Simulation summary

FeCo$_{5}$B$_{2}$ [P2$_{1}$, No. 4] | r²SCAN | density: 8.226 g/cm³ | mean distance to the nearest neighbour: 2.032 Å | lattice constant a: 4.394 Å | lattice constant b: 6.585 Å | lattice constant c: 5.194 Å | β of the conventional cell: 91.50 °
Nb$_{2}$Ni [I4/mcm, No. 140] | r2SCAN+rVV10 | density of states within about 0.4 eV of the Fermi level: 0.988 states/eV per atom
ScOsGe(10-10) [P-62m, No. 189], 12.0 Å thick film | mBEEF | density of states within about 0.2 eV of the Fermi level: 0.468 states/eV per atom
Cu$_{2}$NiAg$_{3}$Al$_{2}$ [Pm, No. 6] | EAM (force field) | energy of mixing from Cu3Ag3Al2 and Ni3Ag3Al2 in the Pmm2 structure: 1.457 meV/atom
La$_{2}$RhSn$_{4}$(110) [Amm2, No. 38], 4.8 Å thick film | r²SCAN | mean distance to the nearest neighbour: 2.806 Å | distance between the film's outermost nuclei: 3.718 Å | shortest distance between two atoms: 2.494 Å
Ba$_{2}$Au$_{6}$SiGe [P4mm, No. 99] | r2SCAN+D3(BJ) | calculated band gap: 0.00 eV
Hf$_{2}$TaNbGe$_{2}$ [Immm, No. 71] | r²SCAN | lattice constant a: 3.827 Å | lattice constant b: 3.875 Å | lattice constant c: 14.75 Å
AgGe$_{2}$As$_{3}$(010) [Cc, No. 9], 6.1 Å thick film | HSE | calculated band gap: 0.00 eV